Simulation summary

When Ir on In's site in InAl3P4 (P-43m) (an ordered alloy) is calculated with DD-RSH-CAM, the distance from the Ir atom to its nearest neighbour, P (charge +2) is 2.27 Å, the displacement of the Ir atom from the lattice site (charge +2) is 0.02 Å, the distance from the Ir atom to its nearest neighbour, P (charge +1) is 2.28 Å, the displacement of the Ir atom from the lattice site (charge +1) is 0.07 Å, the distance from the Ir atom to its nearest neighbour, P (charge 0) is 2.31 Å and the displacement of the Ir atom from the lattice site (charge 0) is 0.01 Å.